Task: estimate the ωB97M(2) with measured sublimation enthalpies result for the gas-to-solid reaction forming one Mo(s) from MoCl4(g) and 4/3 SiH3CH3(g), with 4/3 SiCl3CH3(g) and 2 H2(g) as by-products (remark: the same calculation in ωB97M-V missed its lab check).
Answer: Δ_rH(298 K) -3.85 eV